Simulation summary

rhombohedral Cu<sub>2</sub>ZnSi [R3m] / DFT (r2SCAN) / zz component of the Zn electric-field-gradient tensor in its principal axis system -2.34 ×10²¹ V/m² / electric field gradient asymmetry η at the zinc nucleus 0.00 / magnitude of the Zn quadrupole coupling constant 6.91 MHz / highest-frequency Zn NQR line 2.07 MHz / zz component of the Si electric-field-gradient tensor in its principal axis system -3.57 ×10²¹ V/m² / electric field gradient asymmetry η at the silicon nucleus 0.00
hexagonal Ca<sub>6</sub>NiN<sub>5</sub> [P6<sub>3</sub>/mcm] / DFT (r2SCAN) / magnetic moment per atom 0.00 μB per atom